Computed values

PBEsol on HSE06 geometries run on rutile SnO2 (space group P42/mnm), Ni on Sn's site, charge -2, spin 1, about D2h symmetry, nucleus: O with 3 Sn at 2.04 to 2.09 Å, 4.69 Å from the atom with the most spin, mean of 2 alike (remark: not a gapped ground state in this method) finished: isotropic hyperfine interaction with the oxygen-17 nucleus = -3.90 MHz, A_dip(¹⁷O) (A∥ = A_iso + 2A_dip) = -0.69 MHz, CQ(¹⁷O) = 6.34 MHz, Voronoi atomic spin population ρ = 0.008 electrons
HSE06 run on ordered Hf0.5Zr0.5O2 (space group Pc, no. 7), Y_Hf, polar orthorhombic phase, Hf and Zr in alternate (001) planes, charge 0, spin 1/2, about C1 symmetry, nucleus: Y with 7 O at 2.15 to 2.43 Å, part of the defect, 4.66 Å from the atom with the most spin (remark: a lower, rearranged state exists; the defect's images may have set the spin's place; the isotropic part lacks core polarization) finished: yttrium-89 principal hyperfine coupling closest to zero = -1.36 MHz, ⁸⁹Y HFC principal value (middle in magnitude) = -1.38 MHz, ⁸⁹Y hyperfine A-tensor eigenvalue of largest magnitude = -5.76 MHz
r2SCAN run on amorphous In-Ga-Zn oxide (In:Ga:Zn = 5:1:3), H atom (of a hydroxyl; nearest O at 1.102 and 1.32 Å; its O has Ga at 1.91 Å (which has 5 O), Zn at 2.00 Å (4 O), Zn at 2.10 Å (5 O)) at interstitial H (charge -1; as a hydroxyl; nearest metals Ga at 2.3 Å, Zn at 2.4 Å, In at 2.7 Å, Zn at 2.8 Å and In at 2.9 Å) (remark: such values missed their lab check, which had only other elements; a learned potential made the glass; it may ionize in a larger cell; metals trap two of the electrons, and in HSE06 such forms are almost never as stable as charge +1; includes a lasting rearrangement of the glass) finished: electric quadrupole coupling constant C_Q of the ²H nucleus = 0.058 MHz, quadrupolar asymmetry = 0.19
LAK on r2SCAN geometries run on α-Ga2O3 (R-3c) with Sb on 3.12% of the Ga sites (1.3×10²¹ cm⁻³), periodic array of neutral dopants, at the undoped r2SCAN lattice, no spin-orbit coupling (remark: not checked against measurements; one dopant per cell can't show mixed charge states) finished: number of free carriers per dopant atom in the host bands = 0.00
RPBE//rev-vdW-DF2 run on fragmentation of surface-bound CH3CNCH2 into CH3CN and CH2 adsorbates on NiSi(010) (Ni and Si in the terminating layer, unit cell edges b < a < c) (remark: not checked against measurements) finished: reaction energy E_rxn, non-interacting separate adsorbates = -0.69 eV
rev-vdW-DF2 run on adsorbed RuOF4 on Ru(0001) with preadsorbed Al at 13.8 atoms/nm², A = 1.02 nm² (remark: this method missed its lab check on clean surfaces; an adsorbed state may be short-lived; it may split as it lands) finished: ΔE_ads (negative for stable adsorption) = -7.81 eV, adsorption energy relative to that on the clean surface (positive = destabilized) = -3.20 eV
optB88-vdW//rev-vdW-DF2 run on the reaction Si2Cl6* → 2 SiCl3* on Si-terminated Mo3Si(110) precovered with 3.0 N(CH3)2 per nm², 1.35 nm² cell (remark: the same calculation in rev-vdW-DF2 missed its lab check on clean surfaces' barriers; the layer rearranges into a higher form than its reference, and a lower one may exist; no saddle was found on the path; it binds differently on the clean surface; the clean surface's value is doubtful) finished: E_max(covered) − E_max(clean) along the proposed path, each referenced to the gas = 0.87 eV
HSE06 at r2SCAN's lattice run on zinc-blende GaSb (space group F-43m), Be on Ga's site, charge -1, Td symmetry finished: mean Be–Sb distance over 4 neighbors of the defect Be atom in a 64-site cell with one k-point = 2.480 Å
LAK on r2SCAN geometries run on amorphous mixed oxide of indium, gallium and zinc in the atomic proportions 3:2:1, Zn atom (bonded to 3 O; to 4 O without the defect; 2.47 Å from the defect) at an O vacancy (charge 0; the missing O was bonded to 1 Ga and 3 Zn; nearest metals Zn at 1.6 Å, Ga at 1.7 Å, Zn at 2.3 Å, Zn at 2.5 Å and In at 3.2 Å) (remark: such values missed their lab check; a learned potential made the glass) finished: ⁶⁷Zn quadrupole coupling constant (C_Q) = 56.6 MHz
r2SCAN+rVV10 run on shorted capacitor of tetragonal (P4mm) BaTiO3 (001) on SrO-ended SrRuO3(001) and under TiN(001), 17 cation planes thick, ending in TiO2, cubic perovskite SrRuO3 and rock-salt TiN strained to fit the film, abrupt single-domain model, polarized away from the top interface, reached by spontaneous reversal from the opposite polarity (remark: not checked against measurements; the top electrode is strained by up to 6.1%) finished: out-of-plane strain at the film center relative to bulk with the same in-plane lattice parameters = 0.2 %
optB88-vdW//rev-vdW-DF2 run on the reaction Si(CH3)3(OC(CH3)(CHC(CH3)(O)))* → Si(CH3)2(OC(CH3)(CHC(CH3)(O)))* + CH3* on Pt(111) (remark: the same calculation in rev-vdW-DF2 missed its lab check) finished: activation barrier relative to the adsorbed reactant = 1.22 eV, TS energy vs. gas-phase reactant = -0.70 eV
CCSD(T)//ωB97X-D3(BJ) run on gaseous Zn(Me-amd), name: (N,N'-dimethylacetamidinato)zinc (remark: not checked against measurements) finished: vertical ionization energy = 6.78 eV, adiabatic ionisation energy = 6.51 eV, EA_v = 0.64 eV, EA_ad (rearranged anion structure) = 1.31 eV, vertical detachment energy of the rearranged anion = 2.50 eV
r2SCAN-D4//ωB97X-D3(BJ) run on intermediate of the gas-phase ligand exchange Ti(N(CH3)2)4 + SiH2I2 → Ti(N(CH3)2)3I + SiH2IN(CH3)2, singlet spin state, old bonds retained alongside the new (remark: not checked against measurements) finished: relative enthalpy at 298 K (vs. separated reactants) = -15.2 kJ/mol
HISS run on S substituting for O near the interface of amorphous HfO2 on single-layer MoS2, at a depth of 5.5 Å in amorphous HfO2 from interface 2, 3-fold coordinated by Hf (remark: one site in one model; a metastable level in HSE06; not converged with the cell's size; its depth differs with its charge; the same calculation in HSE06 missed its lab check) finished: CTL (+4/+3) referenced to the VBM of single-layer MoS2 = 2.09 eV, CTL (+3/+2) referenced to the VBM of single-layer MoS2 = 0.85 eV
r2SCAN run on CaO (space group Fm-3m), in shear on (110) along [1-10], other stresses relaxed (remark: past the first instability in r2SCAN) finished: true stress in shear at 14% strain = 9.88 GPa, true stress in shear at 17.5% strain = 11.2 GPa, true stress in shear at 21% strain = 12.0 GPa, true stress in shear at 24.5% strain = 12.3 GPa, true stress in shear at 28% strain = 12.2 GPa, true stress in shear at 31.5% strain = 12.0 GPa
r2SCAN+rVV10 run on w-AlN:Dy with Dy at 25% of cation sites, 0 GPa, one Al36Dy12N48 quasirandom supercell, spatially uniform +P to −P switching through P6_3/mmc (remark: 4f levels left out) finished: V/N_cation at the transition state = 23.18 Å³, c/a ratio at the transition state = 1.301, theoretical bandgap energy (at the transition state) = 1.89 eV